low-density a-InGaZnO$_4$ (ρ = 5.24 g/cm³), O atom (of a hydroxyl; neighbours Zn at 2.03 Å (which has 4 O), Zn at 2.08 Å (4 O), Zn at 2.10 Å (4 O); H at 0.966 Å; 0.97 Å from the defect) at interstitial H (charge +1; as a hydroxyl; nearest metals Zn at 2.7 Å, Zn at 2.7 Å, Zn at 2.7 Å, Zn at 3.5 Å and In at 3.8 Å) | r²SCAN (remark: such values missed their lab check; a learned potential made the glass) | ¹⁷O quadrupolar coupling constant C_Q -6.36 MHz | quadrupolar asymmetry parameter η$_Q$ 0.19
alpha-quartz silicon(IV) oxide (space group P3$_2$21, trigonal), vacancy on the O sublattice (V$_{\mathrm{O}}$), charge 0, atom: Si with 3 O at 1.63 to 1.64 Å and 1 Si at 2.41 Å, 1.4 Å from the defect | PBEsol ΔSCF on r2SCAN geometries (remark: such values missed their lab check; the frozen core may make Si's shifts 10 to 20% too large) | Si 2p core-level shift relative to the perfect crystal -0.56 eV